First-principles data

clean Ru(0001) surface, reaction Ru(tmm)(CO)3 → C7H5O3Ru* + H* (by C-H scission; Ru(tmm)(CO)3 = tricarbonyl(trimethylenemethane)ruthenium) at a full inhibitor layer of hexafluoroacetylacetone (enol) (bound by Hhfac → C5HO2F6* + ½ H2; 2.5 per nm²), 1.57 nm² surface unit cell, gas-phase pressure of 10 Pa by transition-state theory on optB88-vdW//r2SCAN+rVV10 (remark: not checked against measurements; the inhibitors move aside, over an unknown barrier; with estimated vibrations) -> k$_{B}$ T² d ln k/dT for the reaction from the adsorbed state at 250 °C 1.48 eV, log10 of the forward rate constant from the adsorbed state (s⁻¹) at 250 °C -1.8, log10 of the reverse rate constant in s⁻¹ at 250 °C 7.4, log10 of the reaction probability at 250 °C -14.9
W(110), with half a layer of O in threefold hollows (2×1), reaction Hf(NMe2)4 → Hf(NMe2)3* + NMe2* (Hf(NMe2)4 = tetrakis(dimethylamido)hafnium) at a full inhibitor layer of butanethiol (bound by BuSH → C4H9S* + ½ H2; 5.3 per nm²), 1.70 nm² cell, gas at 10 Pa by transition-state theory on r2SCAN+rVV10 (remark: not checked against measurements; from a constrained structure, not a true saddle; with estimated vibrations) -> log10 A (s⁻¹), reaction from the adsorbed state, 250 °C 8.1, log10 of the forward rate constant from the adsorbed state (s⁻¹) at 250 °C -53.9
α-cristobalite SiO$_{2}$(101) slab terminated with NH$_{2}$ at 4.9 groups/nm², reaction N-H* + MoOCl4 → N-MoOCl3* + HCl, 1.63 nm² surface unit cell, gas-phase pressure of 10 Pa by transition-state theory on r2SCAN+rVV10 (remark: this method missed its lab check on sticking probabilities; the slab has a lower form; the surface is metastable, as it has a lower form) -> k$_{B}$ T² d ln k/dT for the reaction from the adsorbed state at 250 °C 0.74 eV, log10 A (s⁻¹), reaction from the adsorbed state, 250 °C 12.2, log10 of the forward rate constant from the adsorbed state (s⁻¹) at 250 °C 5.1, log10 of the reaction probability at 250 °C -1.4
bare TiN(100), reaction MoCl5 → MoCl5* (between the inhibitors) at a full inhibitor layer of benzenethiol (bound by PhSH → C6H5S* + ½ H2; 2.8 per nm²), 1.78 nm² cell by r2SCAN+rVV10 (remark: not checked against measurements; the inhibitors move aside, over an unknown barrier) -> ΔE, separated reactants → adsorbed products -2.94 eV
hydroxylated monoclinic HfO2(-111), with 2.3 terminal OH and 2.3 bridging OH per nm², MoF6 adsorbed, 1.31 nm² cell by transition-state theory on rev-vdW-DF2//r2SCAN+rVV10 (remark: not checked against measurements; includes a rearrangement of the surface; the adsorbed molecule has a nearly broken bond; the reference surface relaxed to a lower form) -> activation energy of non-dissociative desorption at 250 °C (Arrhenius) 1.91 eV, log10(k$_{des}$/s⁻¹) for molecular desorption at 150 °C -4.0, log10(k$_{des}$/s⁻¹) for molecular desorption at 250 °C 0.4, log10(k$_{des}$/s⁻¹) for molecular desorption at 350 °C 3.3, log10(k$_{des}$/s⁻¹) for molecular desorption at 450 °C 5.4
CoSi$_{2}$(111) terminating in a Si-Co-Si sandwich layer, without adsorbates, tetrakis(dimethylamido)hafnium adsorbed on a full inhibitor layer of aniline (bound by aniline → C6H6N* + H*; 3.6 per nm²), less one molecule per cell,, 1.10 nm² surface unit cell, gas-phase pressure of 10 Pa by transition-state theory on r2SCAN+rVV10 (remark: not checked against measurements; with estimated vibrations) -> log10 of the equilibrium fractional coverage by the intact molecule at 250 °C, ignoring reactions -6.8
bare cubic TaN(100), distorted, reaction [C2H5O]* + Hf(NMe2)4 → NMe2* + [C2H5O]Hf(NMe2)3 (Hf(NMe2)4 = tetrakis(dimethylamido)hafnium) at a full inhibitor layer of ethanol (bound by EtOH → C2H5O* + ½ H2; 7.8 per nm²), less one molecule per cell,, 1.54 nm² cell by optB88-vdW//r2SCAN+rVV10 (remark: not checked against measurements; a structure isn't fully relaxed; from a constrained structure, not a true saddle; its electronic state is in doubt; the ideal slab's distortion is peculiar to this cell) -> TS energy relative to separated reactants 4.18 eV, transition-state energy relative to the adsorbed state 5.07 eV
bare TiSi$_{2}$(001) (C54 phase) vs OH-terminated amorphous SiO$_{2}$ (4.1 groups/nm²), initial uptake of (cyclopentadienyl)trimethoxohafnium with no inhibitor, partial pressure of the precursor: 10 Pa by transition-state theory on optB88-vdW//r2SCAN+rVV10 (no better than guessing on published processes) (remark: r2SCAN+rVV10 missed its lab check on sticking probabilities; first steps on ideal surfaces, not a film's selectivity; one patch of a glass that a learned potential made; the slab has a lower form; this approach missed its lab check on selectivity; uptake on TiSi2(001) may be too high) -> log10 of the uptake rate on TiSi$_{2}$(001) over that on SiO$_{2}$ at 150 °C 0.0, log10 of the uptake rate on TiSi$_{2}$(001) over that on SiO$_{2}$ at 250 °C 0.0, log10 of the uptake rate on TiSi$_{2}$(001) over that on SiO$_{2}$ at 350 °C 0.1
2×1 reconstruction of Si(100) with one NH$_{2}$ and one H coadsorbed on each dimer and NH$_{2}$ at the same end of every dimer in a row, reaction Si-H* + MoOCl4 → Si-MoOCl3* + HCl, 1.18 nm² surface unit cell by rev-vdW-DF2//r2SCAN+rVV10 (remark: not checked against measurements) -> ΔE, separated reactants → adsorbed products -0.57 eV, overall reaction energy, separated reactants to separated products -0.49 eV, product desorption energy 0.08 eV
unpassivated a-Al$_{2}$O$_{3}$ slab without adsorbates, reaction [C6H6N]* + HfCl4 → Cl* + [C6H6N]HfCl3 at a full inhibitor layer of aniline (bound by aniline → C6H6N* + H*; 2.7 per nm²), less one molecule per cell,, 1.11 nm² surface unit cell, gas-phase pressure of 10 Pa by transition-state theory on rev-vdW-DF2//r2SCAN+rVV10 (remark: not checked against measurements; from a constrained structure, not a true saddle; one patch of a glass that a learned potential made; the products lie above the transition state; with estimated vibrations) -> log10 of the net turnover frequency in s⁻¹ at 150 °C, neglecting competing reactions -6.5, log10 of the net turnover frequency in s⁻¹ at 250 °C, neglecting competing reactions -2.9, log10 of the net turnover frequency in s⁻¹ at 350 °C, neglecting competing reactions -2.2
bare WC(0001), ending in W, reaction Hf(NEtMe)4 → Hf(NEtMe)3* + NEtMe* (Hf(NEtMe)4 = tetrakis(ethylmethylamido)hafnium), 0.88 nm² cell, gas at 10 Pa by transition-state theory on optB88-vdW//r2SCAN+rVV10 (remark: r2SCAN+rVV10 missed its lab check on sticking probabilities; a lower, reacted state exists; crowded by its periodic images; the product can fall back, so it assumes a further step that takes 1 s; with estimated vibrations) -> log10 of the net turnover frequency in s⁻¹ at 150 °C, neglecting competing reactions -9.1, log10 of the net turnover frequency in s⁻¹ at 250 °C, neglecting competing reactions -7.6, log10 of the net turnover frequency in s⁻¹ at 350 °C, neglecting competing reactions -6.6, log10 of the net turnover frequency in s⁻¹ at 450 °C, neglecting competing reactions -5.8
disordered RuO$_{2}$/Ru(0001) with 3.8 OH nm⁻², a stand-in for ruthenium's native oxide, reaction [C4H9S]* + Ru(EtCp)2 → EtCp* + [C4H9S]Ru(EtCp) (Ru(EtCp)2 = bis(ethylcyclopentadienyl)ruthenium) at a full inhibitor layer of butanethiol (bound by BuSH + OH* → C4H9S* + H2O; 3.8 per nm²), 1.57 nm² surface unit cell by r2SCAN+rVV10 (remark: not checked against measurements; one patch of a glass that a learned potential made) -> overall reaction energy, separated reactants to separated products 3.39 eV
clean Cu(111) surface, HfCl4 adsorbed on a full inhibitor layer of phenol (bound by phenol → C6H5O* + ½ H2; 4.7 per nm²), 1.48 nm² surface unit cell by optB88-vdW//r2SCAN+rVV10 (remark: not checked against measurements) -> E$_{ads}$ of the molecule (negative = bound) -0.52 eV
clean Co(0001) surface, tris(acetylacetonato)ruthenium adsorbed, 1.47 nm² surface unit cell by r2SCAN+rVV10 (remark: crowded by its periodic images; the adsorbed molecule has a nearly broken bond) -> supercell dipole moment change due to adsorption, positive when the positive end points to the vacuum 1.36 e Å, ΔWF upon adsorption -1.67 eV, zero-point energy correction to the adsorption energy -0.12 eV, harmonic adsorption entropy at 250 °C and 1 bar -271 J/(mol K)
clean Mo(110) surface, reaction [C3H4F3S]* + MoO2Cl2 → Cl* + [C3H4F3S]MoO2Cl at a full inhibitor layer of CF3C2H4SH (bound by CF3C2H4SH → C3H4SF3* + ½ H2; 5.9 per nm²), 1.54 nm² surface unit cell, gas-phase pressure of 10 Pa by transition-state theory on rev-vdW-DF2//r2SCAN+rVV10 (remark: not checked against measurements; from a constrained structure, not a true saddle; its electronic state is in doubt; the top may be a constrained point on the way into the layer; with estimated vibrations) -> log10 of the forward rate constant from the adsorbed state (s⁻¹) at 400 °C -16.3
β-Si3N4(0001) with 6.0 OH and 6.0 NH per nm², carrying the product of O-H* + Mo(MeCp)(CO)2(NO) → O-Mo(CO)2(NO)* + MeCpH, reaction Mo(CO)2(NO)* + H2 → Mo(CO)(NO)(H2)* + CO, 1.50 nm² cell, gas at 10 Pa by transition-state theory on rev-vdW-DF2//r2SCAN+rVV10 (remark: not checked against measurements; a higher saddle may lie on the way; the precursor's own reaction is doubtful; the saddle may be that of another motion; the slab has a lower form) -> k$_{B}$ T² d ln k/dT for the reaction from the adsorbed state at 250 °C 1.32 eV, log10 of the forward rate constant from the adsorbed state (s⁻¹) at 250 °C 1.5, log10 of the reverse rate constant in s⁻¹ at 250 °C 12.3, log10 of the reaction probability at 250 °C -13.2